{"compound": "FeB-type titanium monosilicide (100) surface", "space_group": "Pnma", "system": "9.8 Å film", "method": "DFT (LDA)", "E_vac − EF [eV]": 3.27}
{"compound": "HfVO₄ (001) surface", "space_group": "P2₁", "system": "14.9 Å film", "method": "vdW-DF-cx", "E_vac − EF [eV]": 2.62}